Calculated properties

With vdW-DF2, we obtain for the hafnium zinc nitride Hf3Zn3N (Fd-3m) (remark: doubtful: it includes the strain energy of another functional's geometry) an E_form of -0.56 eV atom⁻¹.
With DFT (PBEsol), we obtain for a (0001)-oriented film of MgAg3In3 intermetallic (~11 Å thick, indexed on the ordered crystal's axes) (remark: doubtful) a N(E) within ~0.2 eV of E_F of 0.365 states/eV per atom.
Calculations on a (001)-oriented film of Fe3Co4 intermetallic (~10 Å thick ({100} of the parent cubic lattice), outermost Co replaced by Pd) with DFT (PBEsol) yield a N(E) within ~0.2 eV of E_F of 0.766 states/eV per atom, a spin polarization near E_F of -59.26 % and a largest local magnetic moment (spin contribution) of 2.897 Bohr magnetons.
With hybrid DFT (HSE06), we obtain for Zn2GeO4 (R-3) (remark: doubtful) a directionally averaged hole effective mass (harmonic mean) of 3.591 m_0.
With PBE0, we obtain for zirconium-site hafnium in zirconium palladium silicide ZrPdSi (Pnma) (1/8 substitution) a calculated energy gap between occupied and unoccupied states of 0.000 eV.
With DFT (LDA), we obtain for a neutral titanium antisite on the zinc site (next to 3 Ti and 8 Zn) in TiZn6 intermetallic (R-3m) (supercell of 28 atoms, under zinc-rich conditions) (remark: doubtful: it includes the strain energy of another functional's geometry) a defect formation energy of 1.17 eV.
Calculations on the cesium potassium chromium bromide Cs2KCrBr6 (Fm-3m) with r²SCAN+rVV10 yield a total magnetic moment per atom of 0.30 μB/atom.
With r²SCAN+SOC, we obtain for a neutral Al vacancy (next to 6 Al, 3 Ta and 3 W) in Ta2WAlC2 (P3m1) (48-atom cell, from the pure elements) (remark: doubtful: it includes the strain energy of another functional's geometry) a defect formation energy of 1.91 eV.
With DFT (PBEsol), we obtain for LaPdAgSn2 intermetallic (P4/nmm) a B_0 of 92 GPa.
Calculations on the (110) surface plane of Nb2Au3 intermetallic (I4/mmm) (4.1 Å thin film) with HSEsol yield a N(E) within ~0.2 eV of E_F of 0.736 states/eV per atom.
Calculations on ordered MoS1.5Te0.5 (Pmc21) with DFT (LDA) (remark: doubtful) yield a CBM effective mass of 0.62 m_0.
Calculations on a (0001)-oriented film of VCo3 intermetallic (≈14 Å thick, Co → Fe substitution at the outermost Co sites) with optB88-vdW (remark: doubtful) yield a calculated energy gap of 0.00 eV.
Calculations on Zr2BN (Cmcm) with r²SCAN+SOC (remark: doubtful: it includes the strain energy of another functional's geometry) yield an E_form of -1.38 eV atom⁻¹.
Calculations on the (101) surface of Ca2Ag (I4/mcm) (12.2 Å film) with DFT (r2SCAN) yield a mean nearest-neighbour distance of 3.102 Å, a film thickness (nucleus to nucleus) of 10.59 Å and a smallest interatomic separation of 3.017 Å.
With evGW@r²SCAN, we obtain for Pb6TeSe3Br4 (P1) a calculated energy gap of 1.72 eV.
With DFT (r2SCAN), we obtain for Pd substituting for Al (site 3 of 3) in MoAl5 (P6322) (1 in 40) a unit cell dimension a of 4.856 Å, a lattice parameter c of 8.874 Å, a ⟨d_NN⟩ (dopant site, 12-fold coordination) of 2.750 Å and a per-atom volume change ΔV/V_0 of -0.145 %.
Calculations on the (110) surface plane of SrCa2Au intermetallic (P4mm) (10.6 Å thin film) with DFT (r2SCAN) yield a workfunction of 2.73 eV.
Calculations on the (010) surface plane of chromium cobalt phosphide CrCoP (Pnma) (5.2 Å thin film) with DFT (r2SCAN) (remark: doubtful: it includes the strain energy of another functional's geometry) yield a specific surface energy of 2.24 J/m^2.
With HISS, we obtain for a neutral copper interstitial in RuPt2CuAl2 intermetallic (P-4m2) (24 atoms per supercell) a N(E) within ~0.4 eV of E_F of 0.340 states/eV per atom.
With DFT (r2SCAN), we obtain for Si substituting for As in CaTaAs2 (R-3m) (1 in 14) a N(E) within ~0.4 eV of E_F of 0.419 states/eV per atom.
With vdW-DF3-opt2, we obtain for the (10-10) surface of Ca2PdAl3 (P63/mmc) (9.7 Å film) a workfunction of 3.23 eV.
Calculations on a neutral vacancy on the lanthanum sublattice (next to 2 Al, 2 Bi and 8 La) in La6AlBi intermetallic (P4/mmm) (32 atoms per supercell) with hybrid DFT (HSE06) yield a N(E) within ~0.4 eV of E_F of 1.003 states/eV per atom.
Calculations on the (001) surface plane of magnesium cadmium sulfide MgCd2S3 (Immm) (11.3 Å thin film) with BEEF-vdW (remark: doubtful: it includes the strain energy of another functional's geometry) yield a specific surface energy of 0.63 J/m^2.
With AM05, we obtain for ordered TiTa0.5Nb0.5Co2Al2 (Cm) (remark: doubtful: it includes the strain energy of another functional's geometry) a ΔH_mix relative to TiTaCo2Al2 (Amm2) and TiNbCo2Al2 (Amm2) of -0.304 meV atom⁻¹.
With hybrid DFT (HSE06), we obtain for silicon-site indium in lutetium gold silicide LuAuSi (P-6m2) (1/8 substitution) a substitution energy E_sub of 0.46 eV.
With sX-LDA, we obtain for a two-dimensional crystal of PtZrSSe3 (Cm) (2L) a calculated energy gap of 0.58 eV.
Calculations on the (100) surface plane of lutetium copper silicide LuCu2Si2 (I4/mmm) (5.8 Å thin film) with DFT (PBEsol) yield a workfunction of 4.41 eV.
With rVV10+SOC, we obtain for the (11-20) surface of BaBePH (P3m1) (9.9 Å film) a specific surface energy of 0.69 J/m^2.
With HSE03, we obtain for a two-dimensional crystal of Bi3SbGa2Te9 (Cm) (1 layer thick) (remark: doubtful) a VBM depth below vacuum of 5.19 eV.
Calculations on the (11-20) surface plane of lutetium copper oxide LuCuO2 (R-3m) (5.1 Å thin film) with MACE-MPA-0 (machine-learned potential) yield a specific surface energy of 1.18 J/m^2.
Calculations on the (100) surface plane of HfPt2Cu intermetallic (I4/mmm) (7.9 Å thin film) with MS-B86bl yield a N(E) within ~0.2 eV of E_F of 0.831 states/eV per atom.
Calculations on NbVMn2 intermetallic (P4/mmm) with SevenNet-0 (machine-learned potential) yield a shear modulus (VRH average) of 19.75 GPa, a Hill-averaged Young's modulus of 57.47 GPa, a C11 of 314.2 GPa, a C12 of 144.2 GPa, a C13 of 170.4 GPa and a C33 of 331.4 GPa.